compound  space group  functional  remark  mixing energy relative to VTaC2 and WTaC2 in the P-6 structure [meV atom⁻¹]
Ta3W2VC6  P-6  PET-OMAD-S (machine-learned potential)  doubtful: the cell and its end members may not have kept one structure  -5.930